Cl<sub>6</sub>GaLiPb<sub>2</sub> (R3)
functional: r2SCAN+rVV10
zz component of the Li electric-field-gradient tensor in its principal axis system: 0.011 ×10²¹ V/m²
η<sub>Q</sub>(Li): 0.00
abs(C<sub>Q</sub>) for Li: 0.011 MHz
highest pure quadrupole resonance frequency of lithium: 0.005 MHz
zz component of the Ga electric-field-gradient tensor in its principal axis system: 0.67 ×10²¹ V/m²
η<sub>Q</sub>(Ga): 0.00